DFT-HSE06 run on orthorhombic Zn2SrOS2 [Pmn21] finished: magnetic moment per atom = 0.00 Bohr magnetons per atom